## wurtzite gallium nitride in P63mc, interstitial Ru atom (Ru_i), charge +2, atom: Ru with 6 N at 2.21 to 2.25 Å and 6 Ga at 2.30 to 2.73 Å, part of the defect
r2SCAN ΔSCF results
remark: such values missed their lab check, which had only other elements
Ru 3d core-level shift with respect to Ru_Ga in the +1 charge state: -0.74 eV
initial-state contribution to the Ru 3d core-level shift relative to substitutional Ru on the Ga site in charge state +1: -0.82 eV
final-state screening term in ΔE_B(Ru 3d) relative to Ru_Ga(q = +1): 0.08 eV